Within PBEsol ΔSCF on r2SCAN+rVV10 geometries, a C atom (in C4H10Al; bonded to 3 H and C; one of 2 alike) of reacted AlEt3 (split into C4H10Al (on O) and C2H5 (on Si)) on non-crystalline SiO2 carrying 4.1 Si-CH3 terminations per nm² of surface (adsorbed at a surface density of 0.69 × 10¹⁴ per cm²) (remark: not checked against measurements; one small patch, and a learned potential made the glass; other products may be lower) is found to have a ΔBE(C 1s) vs. C bonded to 3 H and C in AlEt3(g) of -0.17 eV.
A C atom (in C6H16HfN2; bonded to 2 H, N and C; C-N 1.45 Å, C-C 1.52 Å) of the adsorbed product of the step O-H* + O-Hf(NEtMe)3* → (O)2Hf(NEtMe)2* + HNEtMe (earlier: Hf(NEtMe)4 binds at O-H and loses NEtMe as HNEtMe) on hydroxyl-covered monoclinic HfO2(-111) with OH densities of 2.3 nm⁻² (terminal) and 2.3 nm⁻² (bridging) (adsorbed at a surface density of 0.76 × 10¹⁴ per cm²) was studied in r2SCAN ΔSCF on r2SCAN+rVV10 geometries (remark: not checked against measurements; the product may have lower forms), where its C 1s CLS relative to C bonded to 2 H, one N and one C in an isolated Hf(NEtMe)4 molecule equals -0.11 eV, its initial-state part of the C 1s shift (relative to C bonded to 2 H, N and C in gaseous Hf(NEtMe)4) equals 0.67 eV and its final-state (screening) part of the C 1s shift (relative to C bonded to 2 H, N and C in gaseous Hf(NEtMe)4) equals -0.78 eV.
Within r2SCAN ΔSCF on r2SCAN+rVV10 geometries, a C atom (bonded to O and Ru, and to 3 Ru of the surface; one of 3 alike) of intact adsorbed tricarbonyl(2,3-dimethylbutadiene)ruthenium on bare Ru(0001) slab (adsorbed at a surface density of 0.99 × 10¹⁴ per cm²) (remark: not checked against measurements; at best metastable, as a reacted form is lower) is found to have a C 1s core-level shift (CLS), vacuum-referenced by adding the adsorbate-free surface's work function, from the C with bonded neighbors O and Ru in gaseous Ru(dmbd)(CO)3 of -2.61 eV, an initial-state part of the C 1s shift (relative to C bonded to O and Ru in gaseous Ru(dmbd)(CO)3, after adding the adsorbate-free surface's work function) of 0.56 eV and a final-state (screening) part of the C 1s shift (relative to C bonded to O and Ru in gaseous Ru(dmbd)(CO)3, after adding the adsorbate-free surface's work function) of -3.17 eV.